At the ωB97M-V//ωB97X-D3(BJ) level, gaseous SiFBr (name: bromofluorosilylene) shows a Si 3p share of the extra electron's orbital in the relaxed anion of 86 %, a Br 4p share of the extra electron's orbital in the relaxed anion of 6 %, a F 2p share of the extra electron's orbital in the relaxed anion of 5 % and a root-mean-square radius of the extra electron's orbital in the relaxed anion of 2.0 Å.

According to ωB97M-V//ωB97X-D3(BJ), gaseous Si(NiPr2) (name: (diisopropylamido)silicon) (remark: a ground state's spin is unsure; more diffuse functions might bind the anion more) has a Si 3p share of the extra electron's orbital in the relaxed anion of 81 %, a N 2p share of the extra electron's orbital in the relaxed anion of 12 %, a share of the extra electron's orbital in the relaxed anion that lies outside the free atoms' occupied shells of 5 % and a root-mean-square radius of the extra electron's orbital in the relaxed anion of 2.3 Å.

According to ωB97M-V//ωB97X-D3(BJ), gaseous SiMe2(OMe) (name: methoxodimethylsilicon) has a Si 3p share of the extra electron's orbital in the relaxed anion of 52 %, a Si 3s share of the extra electron's orbital in the relaxed anion of 21 %, a H 1s share of the extra electron's orbital in the relaxed anion of 7 %, a O 2p share of the extra electron's orbital in the relaxed anion of 7 %, a C 2p share of the extra electron's orbital in the relaxed anion of 6 % and a share of the extra electron's orbital in the relaxed anion that lies outside the free atoms' occupied shells of 5 %.

According to ωB97M-V//ωB97X-D3(BJ), gaseous SiH2(iPr) (name: dihydrido(isopropyl)silicon) has a Si 3p share of the extra electron's orbital in the relaxed anion of 71 %, a Si 3s share of the extra electron's orbital in the relaxed anion of 17 %, a H 1s share of the extra electron's orbital in the relaxed anion of 6 %, a C 2p share of the extra electron's orbital in the relaxed anion of 4 % and a root-mean-square radius of the extra electron's orbital in the relaxed anion of 1.9 Å.

At the ωB97M-V//ωB97X-D3(BJ) level, gaseous Si(GeH3)F3 (name: trifluoro(germyl)silane) shows a Si 3p share of the extra electron's orbital in the relaxed anion of 23 %, a Si 3s share of the extra electron's orbital in the relaxed anion of 20 %, a Ge 4p share of the extra electron's orbital in the relaxed anion of 17 %, a H 1s share of the extra electron's orbital in the relaxed anion of 12 %, a Ge 4s share of the extra electron's orbital in the relaxed anion of 10 % and a F 2p share of the extra electron's orbital in the relaxed anion of 8 %.

At the ωB97M-V//ωB97X-D3(BJ) level, gaseous SiCl(SH) (name: chloro(sulfanyl)silicon) shows a Si 3p share of the extra electron's orbital in the relaxed anion of 84 %, a Cl 3p share of the extra electron's orbital in the relaxed anion of 7 % and a root-mean-square radius of the extra electron's orbital in the relaxed anion of 2.0 Å.

At the ωB97M-V//ωB97X-D3(BJ) level, gaseous Si(OH)(OtBu)2 (name: bis(tert-butoxo)(hydroxo)silicon) shows a Si 3p share of the extra electron's orbital in the relaxed anion of 35 %, a Si 3s share of the extra electron's orbital in the relaxed anion of 30 %, a O 2p share of the extra electron's orbital in the relaxed anion of 21 %, a H 1s share of the extra electron's orbital in the relaxed anion of 4 % and a root-mean-square radius of the extra electron's orbital in the relaxed anion of 1.9 Å.

According to ωB97M-V//ωB97X-D3(BJ), gaseous Si(SiMe3)F3 (name: trifluoro(trimethylsilyl)silane) (remark: the ion is at best metastable) has a Si 3p share of the extra electron's orbital in the relaxed anion of 47 %, a Si 3s share of the extra electron's orbital in the relaxed anion of 21 %, a F 2p share of the extra electron's orbital in the relaxed anion of 8 %, a C 2p share of the extra electron's orbital in the relaxed anion of 6 %, a share of the extra electron's orbital in the relaxed anion that lies outside the free atoms' occupied shells of 13 % and a root-mean-square radius of the extra electron's orbital in the relaxed anion of 2.2 Å.

According to ωB97M-V//ωB97X-D3(BJ), gaseous Si(SiH3)3 (name: tris(silyl)silicon) has a Si 3p share of the extra electron's orbital in the relaxed anion of 65 %, a Si 3s share of the extra electron's orbital in the relaxed anion of 19 %, a H 1s share of the extra electron's orbital in the relaxed anion of 13 % and a root-mean-square radius of the extra electron's orbital in the relaxed anion of 2.0 Å.

According to ωB97M-V//ωB97X-D3(BJ), gaseous SiH2(nPr) (name: dihydrido(propyl)silicon) has a Si 3p share of the extra electron's orbital in the relaxed anion of 71 %, a Si 3s share of the extra electron's orbital in the relaxed anion of 18 %, a H 1s share of the extra electron's orbital in the relaxed anion of 5 %, a C 2p share of the extra electron's orbital in the relaxed anion of 4 % and a root-mean-square radius of the extra electron's orbital in the relaxed anion of 1.8 Å.

According to ωB97M-V//ωB97X-D3(BJ), gaseous Si(NMe2)3 (name: tris(dimethylamido)silicon) has a Si 3p share of the extra electron's orbital in the relaxed anion of 45 %, a Si 3s share of the extra electron's orbital in the relaxed anion of 21 %, a N 2p share of the extra electron's orbital in the relaxed anion of 20 %, a H 1s share of the extra electron's orbital in the relaxed anion of 5 %, a C 2p share of the extra electron's orbital in the relaxed anion of 4 % and a root-mean-square radius of the extra electron's orbital in the relaxed anion of 2.0 Å.

At the ωB97M-V//ωB97X-D3(BJ) level, gaseous Si(iPr)F2 (name: difluoro(isopropyl)silicon) shows a Si 3p share of the extra electron's orbital in the relaxed anion of 42 %, a Si 3s share of the extra electron's orbital in the relaxed anion of 24 %, a C 2p share of the extra electron's orbital in the relaxed anion of 13 %, a F 2p share of the extra electron's orbital in the relaxed anion of 9 %, a H 1s share of the extra electron's orbital in the relaxed anion of 4 % and a share of the extra electron's orbital in the relaxed anion that lies outside the free atoms' occupied shells of 5 %.